DFT results

| Formula | Symmetry | System | Theory | Remark | Energy relative to the R3m order with 15% unlike pairs [meV/atom] |
|---|---|---|---|---|---|
| TaSeS | No. 160 | R3m order with 40% unlike pairs | mBEEF | doubtful: it includes the strain energy of another functional's geometry | -9.814 |